Relaxed structures from a DFT study of NH3 adsorbed on Ru/Si-terminated CsCl-type RuSi(110) precovered with 6.2 N per nm²

They can include metastable forms and reference structures, such as a clean host or a free molecule. Learned potentials proposed many of the starting structures, and made any amorphous part.

A slab (H3N7Ru32Si32), relaxed in rev-vdW-DF2 with the first 32 atoms held:
74
Lattice="10.1525 0 0 -3.3842 9.5719 0 0 0 22.5" pbc="T T F"
Ru 0.846 1.196 6
Si 3.384 1.196 6
Ru 5.922 1.196 6
Si 8.46 1.196 6
Si 0 3.59 6
Ru 2.538 3.59 6
Si 5.076 3.59 6
Ru 7.614 3.59 6
Ru -0.846 5.982 6
Si 1.692 5.982 6
Ru 4.23 5.982 6
Si 6.768 5.982 6
Si -1.692 8.375 6
Ru 0.846 8.375 6
Si 3.384 8.375 6
Ru 5.922 8.375 6
Si 0 0 8.072
Ru 2.538 0 8.072
Si 5.076 0 8.072
Ru 7.614 0 8.072
Ru -0.846 2.393 8.072
Si 1.692 2.393 8.072
Ru 4.23 2.393 8.072
Si 6.768 2.393 8.072
Si -1.692 4.786 8.072
Ru 0.846 4.786 8.072
Si 3.384 4.786 8.072
Ru 5.922 4.786 8.072
Ru -2.538 7.179 8.072
Si 0 7.179 8.072
Ru 2.538 7.179 8.072
Si 5.076 7.179 8.072
Ru 5.902 1.206 9.988
Ru 7.573 3.567 10.025
Ru 0.855 8.401 10.043
Ru 0.836 1.167 10.121
Si 3.404 1.192 10.133
Si 8.428 1.24 10.121
Ru 2.546 3.584 10.054
Si 5.09 3.583 10.13
Ru -0.844 5.932 10.12
Ru 4.247 6 10.123
Si 6.814 5.961 10.149
Si 3.339 8.382 10.14
Si 0.03 3.609 10.186
Si 1.657 5.967 10.229
Si -1.629 8.322 10.196
Ru 5.929 8.373 10.152
Ru 2.546 0.014 12.135
Ru 7.471 0.122 12.057
Ru 4.24 2.413 12.052
Ru 9.262 2.482 12.076
Ru 5.965 4.812 12.112
Ru 2.469 7.187 12.113
Si 9.832 0.221 12.201
Si 1.709 2.383 12.176
Ru 0.996 4.685 12.184
Si 3.454 4.789 12.17
Si 4.777 7.425 12.219
Ru -2.415 7.123 12.271
Si 6.785 2.572 12.536
Si 1.531 9.48 12.591
Si -1.405 4.963 12.876
N 5.994 6.551 13.088
N -2.493 9.005 13.129
N 5.898 1.223 13.229
N 7.891 3.568 13.448
Si -0.259 7.167 13.61
N 1.173 8.098 13.589
N -0.081 5.492 13.869
H -1.813 8.496 14.878
N -1.094 7.817 15.223
H -1.556 7.055 15.732
H -0.418 8.28 15.842

A slab (H3N7Ru32Si32), relaxed in rev-vdW-DF2 with the first 32 atoms held:
74
Lattice="10.1525 0 0 -3.3842 9.5719 0 0 0 22.5" pbc="T T F"
Ru 0.846 1.196 6
Si 3.384 1.196 6
Ru 5.922 1.196 6
Si 8.46 1.196 6
Si 0 3.59 6
Ru 2.538 3.59 6
Si 5.076 3.59 6
Ru 7.614 3.59 6
Ru -0.846 5.982 6
Si 1.692 5.982 6
Ru 4.23 5.982 6
Si 6.768 5.982 6
Si -1.692 8.375 6
Ru 0.846 8.375 6
Si 3.384 8.375 6
Ru 5.922 8.375 6
Si 0 0 8.072
Ru 2.538 0 8.072
Si 5.076 0 8.072
Ru 7.614 0 8.072
Ru -0.846 2.393 8.072
Si 1.692 2.393 8.072
Ru 4.23 2.393 8.072
Si 6.768 2.393 8.072
Si -1.692 4.786 8.072
Ru 0.846 4.786 8.072
Si 3.384 4.786 8.072
Ru 5.922 4.786 8.072
Ru -2.538 7.179 8.072
Si 0 7.179 8.072
Ru 2.538 7.179 8.072
Si 5.076 7.179 8.072
Ru 5.889 1.19 10.003
Ru 7.582 3.567 10.041
Ru 0.878 8.377 10.044
Ru 0.844 1.171 10.123
Si 3.39 1.192 10.123
Si 8.441 1.252 10.144
Ru 2.552 3.594 10.056
Si 5.099 3.563 10.144
Ru -0.822 5.981 10.093
Ru 4.22 6.033 10.142
Si 3.332 8.411 10.141
Si 0.008 3.619 10.193
Si 6.83 5.94 10.171
Si 1.668 6.004 10.227
Si -1.652 8.337 10.15
Ru 5.949 8.367 10.153
Ru 7.511 0.131 12.07
Ru 4.214 2.387 12.063
Ru -0.845 2.467 12.108
Ru 0.966 4.724 12.148
Si 3.396 4.737 12.12
Ru 5.903 4.799 12.139
Si 4.829 7.455 12.146
Ru -0.805 9.512 12.095
Si 9.887 0.214 12.237
Si 1.722 2.336 12.174
Ru 2.48 7.22 12.215
Ru -2.416 7.053 12.268
Si 5.008 0.02 12.469
Si 6.85 2.666 12.691
Si -0.034 6.979 12.913
Si -1.451 4.872 13.13
N 5.936 6.53 13.089
N -2.448 8.88 13.078
N 5.963 1.272 13.251
N 0.845 8.367 13.444
N 8.052 3.397 13.699
N -0.099 5.583 13.933
N 2.94 6.814 14.38
H 3.868 6.451 14.628
H 2.217 6.154 14.702
H 2.785 7.702 14.87

A slab (H3N7Ru32Si32), relaxed in rev-vdW-DF2 with the first 32 atoms held:
74
Lattice="10.1525 0 0 -3.3842 9.5719 0 0 0 22.5" pbc="T T F"
Ru 0.846 1.196 6
Si 3.384 1.196 6
Ru 5.922 1.196 6
Si 8.46 1.196 6
Si 0 3.59 6
Ru 2.538 3.59 6
Si 5.076 3.59 6
Ru 7.614 3.59 6
Ru -0.846 5.982 6
Si 1.692 5.982 6
Ru 4.23 5.982 6
Si 6.768 5.982 6
Si -1.692 8.375 6
Ru 0.846 8.375 6
Si 3.384 8.375 6
Ru 5.922 8.375 6
Si 0 0 8.072
Ru 2.538 0 8.072
Si 5.076 0 8.072
Ru 7.614 0 8.072
Ru -0.846 2.393 8.072
Si 1.692 2.393 8.072
Ru 4.23 2.393 8.072
Si 6.768 2.393 8.072
Si -1.692 4.786 8.072
Ru 0.846 4.786 8.072
Si 3.384 4.786 8.072
Ru 5.922 4.786 8.072
Ru -2.538 7.179 8.072
Si 0 7.179 8.072
Ru 2.538 7.179 8.072
Si 5.076 7.179 8.072
Ru 7.598 3.57 10.047
Ru -0.809 5.969 10.047
Ru 0.807 8.405 10.014
Ru 0.851 1.187 10.141
Ru 5.884 1.176 10.06
Ru 2.536 3.612 10.051
Si 6.835 5.929 10.146
Ru 4.262 6.012 10.117
Si 3.323 8.406 10.122
Si 3.398 1.192 10.18
Si 8.431 1.245 10.159
Si -0.022 3.599 10.202
Si 5.091 3.573 10.156
Si 1.671 5.98 10.157
Si -1.638 8.304 10.167
Ru 5.936 8.385 10.152
Ru 7.593 0.097 12.119
Si 1.72 2.417 12.107
Ru 4.189 2.465 12.093
Ru 0.914 4.752 12.125
Ru 5.934 4.799 12.143
Ru 2.462 7.221 12.059
Si -3.126 9.359 12.138
Ru 9.253 2.443 12.176
Si 3.379 4.849 12.166
Ru -2.454 7.026 12.161
Si 4.783 7.392 12.193
Ru -0.789 9.564 12.198
Si 5.229 0.22 12.569
Si -0.069 7.047 12.8
Si 6.755 2.669 12.886
N 9.245 0.628 13.091
Si -1.465 4.87 13.088
N 5.979 6.527 13.078
N 0.973 8.4 13.183
N 5.645 1.553 13.613
N 8.008 3.455 13.772
N -0.156 5.688 13.872
N 2.306 0.383 14.409
H 1.373 0.697 14.699
H 2.991 1.091 14.699
H -0.855 9.092 14.917
